DFT results

compound, space group, system, functional, remark, result
NbN, P-6m2, "added Ge atom, having taken the site of one N, which it pushed off", r2SCAN meta-GGA, -, "QTAIM atomic charge q(Ge) -0.38 e; Ge site moment, m(Ge) 0 μB; Ω_rel 23.0 Å3; shortest Ge-N interatomic distance 1.87 Å; shortest Ge-Nb interatomic distance 2.40 Å"
bare (0001) face of beta-Si3N4, -, "Ge atom (in GeH3; bonded to 3 H, and to N of the surface) of reacted GeH4 (split into GeH3 (on N and Si) and H (on Si)), surface coverage 0.67 nm⁻²", r2SCAN on r2SCAN+rVV10 geometries, "the surface is metastable, as it has a lower form; other products may be lower", "Bader effective charge of germanium in the ground state 1.54 e; Ge Bader charge (core-hole state, incl. hole charge) 1.54 e; adsorbate's uptake of Bader electrons in response to core ionisation (overstates the charge transfer) 0.48"